With r²SCAN, we obtain for a neutral oxygen interstitial in wurtzite aluminum nitride (space group P63mc, hexagonal) (cell size N_atoms = 36) a computed max. energy gap near E_F of 4.536 eV and a computed ε(lowest unoccupied) − ε(highest occupied) of 4.536 eV. When undoped AlN (2H, P63mc) is measured, the band gap is 6.2 eV (direct).